DFT results

| Compound | Symmetry | Theory | Absorption of a small sphere in water (400 to 700 nm) [μm²/μm³] | Absorption of a small sphere in water (700 to 1350 nm) [μm²/μm³] |
|---|---|---|---|---|
| half-Heusler PtSbYb | - | DFT (r2SCAN) | 8.1 | 11 |
| Ba2MgSi3Zn4 | #115 | DFT (r2SCAN) | 12 | 5.5 |
| Ag4Ga2Zn5 | #12 | DFT (r2SCAN) | 8.1 | 2.2 |
| GaMg5 | #38 | DFT (r2SCAN) | 5.0 | 1.3 |
| ordered Mg0.5Zn2.5Ga4 | #82 | DFT (r2SCAN) | 5.5 | 1.7 |
| Zr2Ag2Zn15 | R-3m | DFT (r2SCAN) | 11 | 5.2 |
| MgMnPt6 | #123 | DFT (r2SCAN) | 11 | 4.0 |
| Au2PdSc4Zn | #166 | DFT (r2SCAN) | 26 | 9.1 |
| NiPtPuU | #216 | DFT (r2SCAN) | 9.7 | 3.0 |
| CoZn4 | #87 | DFT (r2SCAN) | 9.8 | 3.9 |
| BaPdZn11 | #12 | DFT (r2SCAN) | 12 | 3.1 |
| Pt4GaGe | P4/mmm | DFT (r2SCAN) | 18 | 4.6 |
| LaMnNi2 | R-3m | DFT (r2SCAN) | 16 | 4.7 |
| ordered Ta0.25Nb0.75Mn | #123 | DFT (r2SCAN) | 6.9 | 2.1 |
| Ge2PdYZn | #119 | DFT (r2SCAN) | 15 | 4.9 |
| La2Mg2Y | #65 | DFT (r2SCAN) | 19 | 4.0 |